{"formula": "Ba3Au3As2", "sg": "Cmcm", "xc": "r2SCAN+rVV10", "unscreened plasma energy of free electrons [eV]": 1.43, "least unscreened plasma energy over polarisations [eV]": 0.60, "lowest plasmon [eV]": 10.63, "sunlight absorbed by an opaque piece [%]": 60, "daylight through a 10 nm film [%]": 32, "width of hyperbolic range [eV]": 0.13}
{"formula": "NiFeMo2", "sg": "P4/mmm", "xc": "DFT (r2SCAN)", "unscreened plasma energy of free electrons [eV]": 6.09, "least unscreened plasma energy over polarisations [eV]": 5.60, "lowest plasmon [eV]": 15.79, "plasmonic quality −ε1/ε2 at 633 nm": 0.10, "sunlight absorbed by an opaque piece [%]": 33, "daylight through a 10 nm film [%]": 14}
{"formula": "Zr3RhIr2Ga3", "sg": "P-62m", "xc": "DFT (r2SCAN)", "unscreened plasma energy of free electrons [eV]": 3.45, "least unscreened plasma energy over polarisations [eV]": 2.36, "lowest plasmon [eV]": 17.13, "sunlight absorbed by an opaque piece [%]": 47, "daylight through a 10 nm film [%]": 17, "width of hyperbolic range [eV]": 0.00}
{"formula": "Zr4AgS8", "sg": "F-43m", "xc": "DFT (r2SCAN)", "unscreened plasma energy of free electrons [eV]": 2.06, "lowest plasmon [eV]": 18.85, "interband onset [eV]": 0.36, "sunlight absorbed by an opaque piece [%]": 73, "daylight through a 10 nm film [%]": 56, "mean interband ε2 from 800 to 2500 nm": 2.0}
{"formula": "In2Ag4Y3", "sg": "C2/m", "xc": "DFT (r2SCAN)", "unscreened plasma energy of free electrons [eV]": 3.87, "least unscreened plasma energy over polarisations [eV]": 3.34, "lowest plasmon [eV]": 11.62, "plasmonic quality −ε1/ε2 at 633 nm": 0.63, "sunlight absorbed by an opaque piece [%]": 39, "daylight through a 10 nm film [%]": 43}
{"formula": "In5PdMg", "sg": "P4/mmm", "xc": "DFT (r2SCAN)", "unscreened plasma energy of free electrons [eV]": 7.03, "least unscreened plasma energy over polarisations [eV]": 6.70, "lowest plasmon [eV]": 11.61, "plasmonic quality −ε1/ε2 at 633 nm": 1.5, "sunlight absorbed by an opaque piece [%]": 17, "daylight through a 10 nm film [%]": 17}
{"formula": "Sn4Ag3PtSr2", "sg": "P-4m2", "xc": "DFT (r2SCAN)", "unscreened plasma energy of free electrons [eV]": 5.11, "least unscreened plasma energy over polarisations [eV]": 3.03, "lowest plasmon [eV]": 11.40, "plasmonic quality −ε1/ε2 at 633 nm": 0.82, "sunlight absorbed by an opaque piece [%]": 36, "daylight through a 10 nm film [%]": 47}
{"formula": "Nb2GaTe4", "sg": "C2/m", "xc": "r2SCAN+rVV10", "unscreened plasma energy of free electrons [eV]": 2.35, "least unscreened plasma energy over polarisations [eV]": 1.59, "lowest plasmon [eV]": 17.88, "sunlight absorbed by an opaque piece [%]": 57, "daylight through a 10 nm film [%]": 31, "width of hyperbolic range [eV]": 0.00}
{"formula": "Mg8Ir2Pd", "sg": "Immm", "xc": "DFT (r2SCAN)", "unscreened plasma energy of free electrons [eV]": 5.09, "least unscreened plasma energy over polarisations [eV]": 4.18, "lowest plasmon [eV]": 12.51, "plasmonic quality −ε1/ε2 at 633 nm": 0.55, "sunlight absorbed by an opaque piece [%]": 33, "daylight through a 10 nm film [%]": 30}
{"formula": "PtYCa", "sg": "Pnma", "xc": "DFT (r2SCAN)", "unscreened plasma energy of free electrons [eV]": 2.06, "least unscreened plasma energy over polarisations [eV]": 1.87, "lowest plasmon [eV]": 2.87, "width of clear window above plasmon [eV]": 0.00, "plasmonic quality −ε1/ε2 at 633 nm": 0.44, "sunlight absorbed by an opaque piece [%]": 47}
{"formula": "GaZn4Ag3La2", "sg": "P-4m2", "xc": "DFT (r2SCAN)", "unscreened plasma energy of free electrons [eV]": 3.96, "least unscreened plasma energy over polarisations [eV]": 2.47, "lowest plasmon [eV]": 11.62, "plasmonic quality −ε1/ε2 at 633 nm": 0.64, "sunlight absorbed by an opaque piece [%]": 32, "daylight through a 10 nm film [%]": 32}
{"formula": "Au2Mg9Sr", "sg": "I4_1/amd", "xc": "DFT (r2SCAN)", "unscreened plasma energy of free electrons [eV]": 3.53, "least unscreened plasma energy over polarisations [eV]": 2.55, "lowest plasmon [eV]": 9.73, "plasmonic quality −ε1/ε2 at 633 nm": 1.2, "sunlight absorbed by an opaque piece [%]": 24, "daylight through a 10 nm film [%]": 27}